Computed values

Formula  Symmetry  System  Theory  Remark  Result
β-Si3N4  P63/m  Mg on Si's site next to Si on N's site, charge 0, spin 1/2, on the N site with 3 Si at a mean 1.73 Å, about Cs symmetry, nucleus: N with 3 Si at 1.72 to 1.74 Å, 3.68 Å from the atom with the most spin, mean of 2 alike  r2SCAN on HSE06 geometries  -  ¹⁴N NQCC -2.12 MHz; ∫(ρ↑ − ρ↓) dV over the atom's Voronoi cell 0.019 electrons
quartz (silicon dioxide)  P3₂21, trigonal  V_O–S_O center, charge +1, spin 1/2, about C1 symmetry, nucleus: Si with 2 O at 1.61 to 1.63 Å and 1 S at 2.10 Å, with the most spin  hybrid DFT (HSE06)  this charge is never the stable one  ∫(ρ↑ − ρ↓) dV over the atom's Voronoi cell 0.663 electrons; s contribution to the site's PAW-sphere spin magnetisation 0.112 electrons; atomic p spin population ρp (PAW sphere) 0.164 electrons; d-projected spin magnetization within the atom's PAW sphere 0.013 electrons
ordered Hf₀.₅Zr₀.₅O₂  Pc, monoclinic  Hᵢ–Y_Zr center, polar orthorhombic phase, Hf and Zr in alternate (001) planes, charge +1, spin 1/2, about C1 symmetry, nucleus: Zr with 7 O at 2.07 to 2.20 Å and 1 H at 2.43 Å, 3.2 Å from the atom with the most spin  DD-PBE0 on HSE06 geometries  a lower, rearranged state exists  ⁹¹Zr nuclear quadrupole coupling constant (NQCC) 11.4 MHz; ∫(ρ↑ − ρ↓) dV over the atom's Voronoi cell -0.005 electrons
the gas-phase insertion RuOF4 + SiF2 → RuO(SiF3)F3  -  -  r2SCAN-D4//ωB97X-D3(BJ)  the same calculation in ωB97M-V missed its lab check on transition metals' reaction enthalpies; a species has a lower, rearranged form  enthalpy of reaction at 298 K -351.0 kJ mol⁻¹
4H-carborundum  P6₃mc, hexagonal  P_C–F_C center, 4H polytype, charge +1, spin 1/2, on the quasi-cubic site of C and the quasi-cubic site of C, about C1 symmetry, nucleus: C with 4 Si at 1.88 to 1.89 Å, 4.95 Å from the atom with the most spin  hybrid DFT (HSE06)  -  smallest-magnitude principal value of the ¹³C hyperfine tensor 23.8 MHz; ¹³C hyperfine tensor eigenvalue with the second-largest absolute value 23.9 MHz; principal ¹³C hyperfine coupling constant of largest magnitude 35.7 MHz; core-polarization contribution to the ¹³C isotropic hyperfine coupling constant -3.88 MHz
O at the [1-10]-tilt Σ11 (113) symmetric grain boundary in fcc Al  -  interstitial, 7.56 solute atoms/nm²  r2SCAN + Landauer transport  this method missed its lab check on pure metals' clean boundaries; may not be converged  impurity-induced excess boundary resistance (resistance × area) 0.411 fΩ m²; resistance–area product (RA) 0.757 fΩ m²; average reflection probability R 52.0 %; area-normalized Landauer conductance 0.6874 ×10¹⁵ S/m²
interstitial carbon near the interface between amorphous Al₂O₃ and the underlying amorphous InGa₃Zn₂O₈  -  0.8 Å into the amorphous InGa3Zn2O8 from interface 2, bonded to 1 Ga + 2 O at charge +2, bonded to 1 Ga + 1 In + 1 O at charge 0, Fermi level at the VBM of amorphous InGa3Zn2O8, against graphite  hybrid DFT (HSE06)  one site in one model; includes a wider rearrangement of the stack; not checked against measurements  formation energy for a defect charge of +2 -3.75 eV
alpha-gallium(III) nitride  -  V_N–Mn_Ga center, charge 0, spin 5/2, about Cs symmetry, nucleus: Ga with 4 N at 1.92 to 1.96 Å, 3.29 Å from the atom with the most spin, mean of 2 alike  hybrid DFT (HSE06)  the isotropic part lacks core polarization  ⁶⁹Ga isotropic hyperfine coupling 9.66 MHz; axial hyperfine coupling constant b of ⁶⁹Ga (with A∥ = a + 2b) 0.65 MHz
Ga₂O₃ with an amorphous structure  -  O atom (bonded to 3 Ga; 2.66 Å from the defect) (the higher in coupling of 2 such) at an O vacancy holding one H (charge -1; as H on metal; the missing O was bonded to 3 Ga; nearest metals Ga at 1.5 Å, Ga at 1.8 Å, Ga at 2.2 Å, Ga at 3.3 Å and Ga at 3.4 Å)  HSE06 on r2SCAN geometries  such values missed their lab check; a learned potential made the glass; metals trap two of the electrons  C_Q(¹⁷O) 6.89 MHz
H_i in a-InGaZnO₄  -  average of 4 sites, each surrounded by 1 In + 1 Ga  hybrid DFT (HSE06)  a learned potential made the glass; not checked against measurements; in r2SCAN it would probably ionise first at some sites; a larger cell would probably lower r2SCAN's barrier at most sites  min. single-hop energy barrier for hydroxyl formation from H bound to metal, charge state -1 1.18 eV
amorphous In-Zn-O with In:Zn = 2:1  -  In atom (bonded to 4 O and 1 H; to 5 O without the defect; 1.92 Å from the defect) at an O vacancy holding one H (charge -1; as H on metal; the missing O was bonded to 2 In and 2 Zn; nearest metals Zn at 1.8 Å, In at 1.8 Å, Zn at 2.3 Å, In at 2.3 Å and Zn at 3.3 Å)  HSE06 on r2SCAN geometries  such values missed their lab check, which had only other elements; a learned potential made the glass; the structure isn't a minimum in HSE06; it may ionize in a larger cell; metals trap two of the electrons, and in HSE06 such forms are almost never as stable as charge +1  ¹¹⁵In NMR quadrupolar coupling parameter C_Q 278 MHz
the gas-phase dissociative ionization e⁻ + RhCp(vtms)(CO) → RhCp(CO) + SiMe3(vinyl)⁺ + 2 e⁻  -  vtms: vinyltrimethylsilane  PBE0-D3(BJ)//ωB97X-D3(BJ)  not checked against measurements; a ground state's spin is unsure  thermodynamic threshold energy at 0 K 11.03 eV
clean In₀.₅Ga₀.₅As(110) slab  -  surface As atom (bonded to 2 Ga and In, and to Si of the adsorbate; 0.5 Å below the adsorbate-free surface's top heavy atom) beside reacted SiH2Cl2 (split into ClH2Si (on As) and Cl (on Ga)), surface concentration Γ = 0.69 nm⁻²  r2SCAN on r2SCAN+rVV10 geometries  the alloy is an ordered stand-in; other products may be lower  atoms-in-molecules (AIM) charge on As in the ground state -0.90 e; final-state partial charge on As from Bader analysis, including the charge of the core hole -0.97 e
amorphous In-Zn-O with In:Zn = 5:1  -  O atom (bonded to 4 In; 2.78 Å from the defect) at an O vacancy (charge +2; the missing O was bonded to 4 In; nearest metals In at 2.1 Å, In at 2.4 Å, In at 2.6 Å, In at 3.1 Å and In at 3.1 Å)  HSE06 on r2SCAN geometries  such values missed their lab check; a learned potential made the glass  C_Q(¹⁷O) 3.35 MHz
Pt(MeCp)Me3 adsorbed on bare NiSi(010), in the setting Pnma, whose b is the shortest axis  -  coverage 0.89 per nm², reacted: split into PtC2H6 (on Ni and Si), C6H7 (on Ni and Si) and CH3 (on Si), 6 Pt-C bonds opened  r2SCAN+rVV10  not checked against measurements; the thin slab distorts; the surface is metastable, as it has a lower form; other products may be lower  reactive chemisorption energy, gas-phase reference (negative = exothermic) -5.06 eV
zinc-blende GaAs  F-43m  C on As's site next to S on As's site, charge 0, Cs symmetry, local vibrational mode: the highest of 3, mainly a stretch of Ga-C  DFT (r2SCAN)  -  ¹²C→¹³C isotope shift of the harmonic frequency for the defect's C atom -21.5 cm⁻¹
reaction SiH3N(CH3)2* → SiH2N(CH3)2* + H* on Si-terminated IrSi(011) (axes b < a < c) precovered with 2.5 CH2CHCH2 per nm²  -  slab cell with a surface area of 1.57 nm²  harmonic transition-state theory on optB88-vdW//rev-vdW-DF2  the same calculation in rev-vdW-DF2 missed its lab check on clean surfaces' barriers; the layer rearranges into a higher form than its reference, and a lower one may exist; any barrier to entering the layer is left out; may be too fast, as any rise to the separated fragments isn't counted  log₁₀ of the reaction probability per gas-surface collision at 300 °C, without blocking by the layer -3.9
amorphous phase of In-Ga-Zn-O with 1:3:6 cation stoichiometry  -  Zn atom (neighbours O at 1.88, 1.93 and 1.99 Å; nearest metal Zn at 2.73 Å; 3.28 Å from the defect) at an O vacancy (charge +2; the missing O was bonded to 2 Ga and 1 Zn; nearest metals Ga at 1.8 Å, Zn at 1.9 Å, Ga at 2.7 Å, In at 3.1 Å and Zn at 3.1 Å)  HSE06 on r2SCAN geometries  such values missed their lab check; a learned potential made the glass  C_Q (e²qQ/h) of ⁶⁷Zn 40.5 MHz; asymmetry parameter η of the electric field gradient tensor 0.82
gaseous ZnCl(NSi2H6)  -  name: chloro(disilylamido)zinc  binary-encounter-Bethe (BEB) theory on G0W0 levels//ωB97X-D3(BJ)  not checked against measurements  σ_ion (total, electron impact, 12 eV) 0.276 Å²; σ_ion (total, electron impact, 15 eV) 2.31 Å²; σ_ion (total, electron impact, 20 eV) 6.14 Å²; σ_ion (total, electron impact, 30 eV) 11.3 Å²; σ_ion (total, electron impact, 50 eV) 15.2 Å²; σ_ion (total, electron impact, 70 eV) 16.0 Å²
reaction Rh(EtCp)(chd)(g) + 2 chd(g) → Rh(s) + 3 C6H6(g) + 7/2 C2H2(g) + 4 H2(g)  -  chd: 1,3-cyclohexadiene  ωB97M-V with measured sublimation enthalpies  this method missed its lab check  ΔH(298 K) of reaction 6.68 eV
amorphous phase of In-Ga-Zn-O with 3:1:1 cation stoichiometry  -  O atom (bonded to 3 In and 1 Zn; 2.81 Å from the defect) at an O vacancy (charge 0; the missing O was bonded to 2 In, 1 Ga and 1 Zn; nearest metals Ga at 1.4 Å, In at 2.0 Å, In at 2.2 Å, Zn at 2.6 Å and Ga at 3.2 Å)  HSE06 on r2SCAN geometries  such values missed their lab check; a learned potential made the glass; it may ionize in a larger cell  C_Q(¹⁷O) -2.36 MHz
sapphire (aluminium oxide)  -  N_O–Mg_Al center, charge +3, spin 1/2, about C1 symmetry, nucleus: O with 1 N at 1.34 Å and 2 Al at 1.90 to 2.10 Å, 1.34 Å from the atom with the most spin  r2SCAN on HSE06 geometries  in a test radical the isotropic part was over 25% off the all-electron value  ¹⁷O A_iso -24.7 MHz; ¹⁷O dipolar hyperfine coupling T (A∥ = a_iso + 2T) -29.8 MHz
gas-phase insertion SiH(N(CH3)2)3 + SiF2 → CH3N(CH3)Si(N(CH3)2)(SiHF2)N(CH3)CH3  -  -  r2SCAN-D4//ωB97X-D3(BJ)  -  enthalpy of reaction at 298 K -138.6 kJ mol⁻¹
HfO2 on Si(001)  -  Si vacancy (charge -1; spin moment 1 μB; 4.6 Å into the Si from the interface; nearest its centre are Si at 0.8 Å, Si at 2.1 Å and Si at 2.2 Å) in a stack  PBEsol on HSE06 geometries  atoms' shifts narrowly missed their lab check; one small model of the interface; atoms move off their sites  mean initial-state Si 2p core-level shift (CLS) in binding energy due to the defect for 2 atoms at 4.0 Å from its centre (lower in value of 2 inequivalent sets there) -0.34 eV; defect-induced Si 2p XPS binding energy shift in the initial-state approximation for the one atom of the higher-valued of 2 types located 4.0 Å from the center of the defect -0.18 eV; defect-induced initial-state ΔEB(Si 2p) for one atom at a distance of 4.2 Å from the defect center -0.22 eV
SiH₄* → SiH₃* + H* step on Si-terminated t-MoSi₂(112) at a C₆H₆ precoverage of 1.8 nm⁻²  -  slab cell with a surface area of 1.65 nm²  rev-vdW-DF2  this method missed its lab check on clean surfaces' barriers; the clean surface's cell may differ in width; it binds differently on the clean surface  transition-state destabilisation relative to the clean surface, both energies referenced to the gas (positive = less stable) -0.08 eV
the aqueous cleavage of the Si-N bond of Si(NH2)2(OH)-N(SiH3)2 (a cluster model of silicon nitride) by OH⁻ with N(CH3)4⁺  -  3 further explicit waters, etchant at 1 mol/L, its parts already together, associative path  LC-ωPBE-D3(BJ)/SMD//B3LYP-D4  this method missed its lab check  free energy of the pre-reaction complex with respect to the isolated reactants at 25 °C -8.0 kJ mol⁻¹; ΔG_TS1 referenced to the separate reactants (Si–O bond making and H transfer, T = 25 °C) 51.3 kJ mol⁻¹; Gibbs free energy of the intermediate (adduct) relative to the separated reactants at 25 °C 21.4 kJ mol⁻¹; free-energy change from the separated reactants to the second transition state (Si–N bond scission accompanied by hydrogen transfer) at 25 °C 59.4 kJ mol⁻¹; product-complex free energy at 25 °C, referenced to the free reactants -25.5 kJ mol⁻¹
amorphous In-Ga-O with In:Ga = 2:1  -  In atom (bonded to 6 O; 3.23 Å from the defect) at interstitial H (charge -1; as H on metal; nearest metals Ga at 1.8 Å, In at 1.9 Å, Ga at 2.5 Å, Ga at 2.9 Å and Ga at 3.1 Å)  HSE06 on r2SCAN geometries  such values missed their lab check, which had only other elements; a learned potential made the glass; usually not the lowest form at this charge  ¹¹⁵In NMR quadrupolar coupling parameter C_Q -191 MHz
CHOH adsorbed on Ir(111) precovered with 5.8 CH3C per nm²  -  1.03 nm² cell  RPBE//rev-vdW-DF2  the same calculation in rev-vdW-DF2 missed its lab check on clean surfaces  ΔEf (vs. CH₄(g), H₂O(g), H₂(g)) 2.16 eV; ΔE_ads relative to the clean surface (positive = weaker adsorption) 0.61 eV
dipalladium silicide  P-62m, hexagonal  Re_Pd defect, lowest-energy inequivalent site, rich limits bounded by the elemental phases or spontaneous vacancy formation, competing compounds not considered  PBEsol on r2SCAN geometries  not checked against measurements  dissolution energy of Re from bulk Re (Pd-rich) 2.43 eV; dissolution energy of Re from bulk Re (Si-rich) 1.29 eV
polar o-phase (Pca21) ZrO₂ (111) film with 6 layers of metal ions and vacuum on both sides  -  polarization along c, 1 OH⁻ adsorbed on the positive surface and 1 H⁺ on the negative surface per 46 Å² cell  LDA on r2SCAN+rVV10 geometries  not checked against measurements  E_surf (mean of both faces, relative to the crystal and free H2O at 0 K) 1.10 J/m²; E_rel w.r.t. monoclinic P21/c bulk and H₂O(g) at 0 K 301.1 meV per cation; energy of the parent bulk crystal relative to the bulk monoclinic (P21/c) phase 40.1 meV per cation; H₂O adsorption energy per pair of charges placed on the faces, relative to the clean slab (negative if exothermic) -2.674 eV
BaF2(111)  -  reaction Ba* + 2 F* + 2 H2(g) → Ba vacancy + BaH2(g) + 2 HF(g) at a top Ba atom (originally bonded to 7 F), 1.48 nm² cell  ωB97M-V//r2SCAN+rVV10  r2SCAN+rVV10 missed its lab check on which materials etch  overall reaction energy per removed atom 10.84 eV
SiCl₃ on Si-terminated Mo₃Si(110) with 11.8 O atoms per nm² preadsorbed  -  slab cell with a surface area of 1.35 nm²  rev-vdW-DF2  this method missed its lab check on clean surfaces; the surface itself rearranges; the layer has a lower arrangement that the search missed  ΔEf (vs. HCl(g), SiH₄(g), H₂(g)) -3.05 eV